DFT results

1. ordered Hf1.5Zr0.5Rh (space group P4mm, tetragonal), niobium substitutional on zirconium (Nb_Zr), on 1 of 4 sublattice sites: DFT-PBEsol substitution energy E_sub 0.40 eV